Computed values

GaAl2P3 in #156, (11-20)-oriented surface, t_film = 5.8 Å; DFT-PBEsol; ionization energy 5.60 eV
HfCoSi in #216; DFT-PBE; energy of formation -0.55 eV/atom